Computed values

perovskite BaTiO$_{3}$ with 1 Ba replaced by Ca and 1 Ti by Hf in a supercell of 8 formula units, one quasi-random cell, stress-free, space group R3m, pseudocubic axes a ≤ b ≤ c by PBEsol on r²SCAN+rVV10 geometries (remark: not checked against measurements) => a-axis Born effective charge averaged over the O atoms -2.96 e, avg. O Born effective charge (BEC, bb component) -2.96 e, mean Born effective charge Z*$_{cc}$ of O -2.96 e